With ωB97M-V//ωB97X-D3(BJ), we obtain for gas-phase fragmentation of the TaH2F2⁻ anion to TaHF2⁻ and atomic hydrogen (remark: not checked against measurements; a ground state's spin is unsure) a dissociation energy at 0 K of 2.94 eV. With ωB97M-V//ωB97X-D3(BJ), we obtain for gas-phase elimination of an atomic fluorine anion from MoHF⁻ to leave MoH (remark: not checked against measurements) a dissociation energy at 0 K of 2.97 eV. With ωB97M-V//ωB97X-D3(BJ), we obtain for gas-phase cleavage of the parent ion WH2Cl2⁺ into the fragment ion WHCl2⁺ and atomic H (remark: not checked against measurements) a dissociation energy at 0 K of 2.85 eV. Calculations on the gas-phase dissociation RhCp(CO)(PH3)⁺ → Rh(CO)(PH3) + Cp⁺ with ωB97M-V//ωB97X-D3(BJ) (remark: not checked against measurements) yield a dissociation energy at 0 K of 5.07 eV. With ωB97M-V//ωB97X-D3(BJ), we obtain for gas-phase bond cleavage of the GeO cation yielding Ge + O⁺ (remark: not checked against measurements; unsure, as CCSD(T) disagrees; an atom's spin-orbit lowering may be too small) a dissociation energy at 0 K of 9.71 eV. Calculations on the gas-phase dissociation RhHCl2⁺ (rearranged) → RhHCl⁺ (rearranged) + Cl with ωB97M-V//ωB97X-D3(BJ) (remark: not checked against measurements) yield a dissociation energy at 0 K of 1.94 eV. Calculations on the gas-phase dissociation Hf(NMe2)(OH)2⁺ → Hf(OH)2 + NMe2⁺ with ωB97M-V//ωB97X-D3(BJ) (remark: not checked against measurements; a ground state's spin is unsure; the ion is taken intact, though it has a lower isomer) yield a dissociation energy at 0 K of 6.53 eV. Calculations on the gas-phase dissociation MoCl5(NHMe2)⁻ → MoCl5⁻ + HNMe2 with ωB97M-V//ωB97X-D3(BJ) (remark: not checked against measurements; far from the other functionals) yield a dissociation energy at 0 K of 0.91 eV.